DFT results

formula  symmetry  theory  temperature coefficient of the phonon-limited resistivity at 300 K (r2SCAN, with any spin-orbit correction) [% per K]
HfCuSiAs  P4/nmm  Ziman's formula (on r²SCAN's electron-phonon coupling, with PBEsol's spin-orbit correction)  0.397